Fe2 O6 Sr1 [P-31m, No. 162] by DFT (PBEsol) (remark: not the ground state; doubtful: the gap is so narrow that the bands may be crossed or inverted) -> theoretical band gap Eg 0.1 eV
K3 La3 S3 Se1 Te2 [Cm, No. 8] by N12 -> cell volume per atom 32 Å^3/atom